{"compound": "AlN", "system": "S_N, charge 0, spin 1/2, about Cs symmetry, nucleus: Al with 4 N at 1.90 to 1.93 Å, 2.66 Å from the atom with the most spin, mean of 2 alike", "method": "PBEsol on HSE06 geometries", "remark": "the isotropic part lacks core polarization", "isotropic ²⁷Al hyperfine coupling a [MHz]": 21.0, "axial ²⁷Al hyperfine coupling b (A∥ = a + 2b) [MHz]": 7.51}
{"compound": "α-Al2O3", "space_group": "R-3c", "system": "Ca on Al's site next to Cl on O's site, charge +1, spin 1/2, about C1 symmetry, nucleus: Al with 6 O at 1.80 to 2.04 Å, 2.01 Å from the atom with the most spin", "method": "hybrid DFT (HSE06)", "remark": "the isotropic part lacks core polarization", "isotropic ²⁷Al hyperfine coupling a [MHz]": -13.6, "axial ²⁷Al hyperfine coupling b (A∥ = a + 2b) [MHz]": 0.62}